DFT results

We ran TPSS on AgAlSnSe4 [#74] and found that its calculated gap between filled and empty levels is 0.133 eV. When Ca2In4O7N [#1] (far pair) is calculated with PBE0, the calculated gap between filled and empty levels is 2.376 eV, the net spin moment of the cell is 2 μB and the largest spin moment on one atom is 0.703 μB. When Mo-site Pb (site 2 of 2) in Zn3Mo2O9 [#11] (1 in 4) is calculated with DFT-HSE06, the calculated gap between filled and empty levels is 0.738 eV, the net spin moment of the cell is 2 μB and the largest spin moment on one atom is 0.864 μB. When Sb substituting for Se (next to 3 Ge) in SnGeS2Se2 [P3m1] (1 in 8) is calculated with r2SCAN+rVV10, the calculated gap between filled and empty levels is 0.000 eV. We ran AM05 on Ta-site Zr (site 1 of 2) in TaNbAsP [#7] (1 in 8) and found that its calculated gap between filled and empty levels is 0.000 eV. We ran DFT-PBEsol on O-site F (4-fold site) in Mg2V2O7 [#12] (1 in 21) and found that its calculated gap between filled and empty levels is 0.109 eV. When a neutral La monovacancy (site 2 of 2) in La3FeAl2O9 [#164] (45-atom cell) is calculated with DFT-HSE06, the calculated gap between filled and empty levels is 2.395 eV, the net spin moment of the cell is 6 μB and the largest spin moment on one atom is 1.981 μB. We ran DFT-PBEsol on Ta substituting for Ca (10-fold site) in Ca3SiO [Imma] (1 in 18) and found that its calculated gap between filled and empty levels is 0.000 eV. When a neutral Ga monovacancy in NbGaF6 [#148] (32-atom cell) is calculated with DFT-HSE06, the calculated gap between filled and empty levels is 0.000 eV. We ran DFT-r2SCAN on Te-site P (next to 4 Hg) in Hg2ZnTe3 [#119] (1 in 15) and found that its calculated gap between filled and empty levels is 0.000 eV. We ran PBEsol+D3(BJ) on Al-site Hg (site 2 of 2) in In3Al2As2Sb3 [#8] (1 in 6) and found that its calculated gap between filled and empty levels is 0.000 eV. We ran LDA+U on BaCu3O4 [#65] and found that its calculated gap between filled and empty levels is 0.000 eV. When Sb substituting for P in InAl3N3P [Pm] (1 in 4) is calculated with DFT (LDA) (remark: doubtful: the k-points may have missed a band edge, or a crossing of bands), the calculated gap between filled and empty levels is 0.096 eV. We ran DFT-HSE06 on Sb substituting for Cu in Cu3N [Pm-3m] (1 in 24) and found that its calculated gap between filled and empty levels is 0.000 eV. When Se-site I (site 2 of 4) in HfZrSn2Se8 [#164] (1 in 24) is calculated with HSE06+D3(BJ), the calculated gap between filled and empty levels is 0.000 eV. When P-site O (next to 1 Nb and 5 Ta) in TaNbP2 [#7] (1 in 16) is calculated with DFT (LDA), the calculated gap between filled and empty levels is 0.000 eV.